First-principles data

formula, space group, functional, result
FeRhAl2, P4/mmm, r2SCAN, imaginary part of the interband dielectric function at 3 eV 8.6; imaginary part of the interband dielectric function at 5 eV 8.3
Zr3SbSe8, R-3m, r2SCAN+rVV10, imaginary part of the interband dielectric function at 3 eV 4.9; imaginary part of the interband dielectric function at 5 eV 14
V4Ru5Pd, P4/mmm, r2SCAN, imaginary part of the interband dielectric function at 0.5 eV 84; imaginary part of the interband dielectric function at 0.75 eV 64; imaginary part of the interband dielectric function at 1 eV 59; imaginary part of the interband dielectric function at 1.25 eV 49; imaginary part of the interband dielectric function at 1.5 eV 46; imaginary part of the interband dielectric function at 2 eV 42
Sc8SiAs3Te4, R-3m, r2SCAN, imaginary part of the interband dielectric function at 3 eV 9.4; imaginary part of the interband dielectric function at 5 eV 8.7
Ga3AgLa4, P4/mmm, r2SCAN, imaginary part of the interband dielectric function at 3 eV 10; imaginary part of the interband dielectric function at 5 eV 6.7
Ga3RuSc3Ge2, P-62m, r2SCAN, imaginary part of the interband dielectric function at 3 eV 23; imaginary part of the interband dielectric function at 5 eV 10
SnAl2Ag8, C2/m, r2SCAN, imaginary part of the interband dielectric function at 3 eV 8.0; imaginary part of the interband dielectric function at 5 eV 3.8
Ti8Cu3Zn, P4/mmm, r2SCAN, imaginary part of the interband dielectric function at 0.5 eV 60; imaginary part of the interband dielectric function at 0.75 eV 39; imaginary part of the interband dielectric function at 1 eV 36; imaginary part of the interband dielectric function at 1.25 eV 37; imaginary part of the interband dielectric function at 1.5 eV 30; imaginary part of the interband dielectric function at 2 eV 27
SnCu2Pd9, P4/mmm, r2SCAN, imaginary part of the interband dielectric function at 3 eV 10; imaginary part of the interband dielectric function at 5 eV 6.4
Zr5P2Te4, R-3m, r2SCAN+rVV10, imaginary part of the interband dielectric function at 0.5 eV 36; imaginary part of the interband dielectric function at 0.75 eV 38; imaginary part of the interband dielectric function at 1 eV 29; imaginary part of the interband dielectric function at 1.25 eV 24; imaginary part of the interband dielectric function at 1.5 eV 24; imaginary part of the interband dielectric function at 2 eV 16
EuIn2As2, P63/mmc, r2SCAN+rVV10, imaginary part of the interband dielectric function at 0.5 eV 8.1; imaginary part of the interband dielectric function at 0.75 eV 9.1; imaginary part of the interband dielectric function at 1 eV 8.6; imaginary part of the interband dielectric function at 1.25 eV 4.6; imaginary part of the interband dielectric function at 1.5 eV 3.0; imaginary part of the interband dielectric function at 2 eV 4.0
Ga2Rh4NiMg, P4/mmm, r2SCAN, imaginary part of the interband dielectric function at 0.5 eV 27; imaginary part of the interband dielectric function at 0.75 eV 30; imaginary part of the interband dielectric function at 1 eV 38; imaginary part of the interband dielectric function at 1.25 eV 38; imaginary part of the interband dielectric function at 1.5 eV 31; imaginary part of the interband dielectric function at 2 eV 23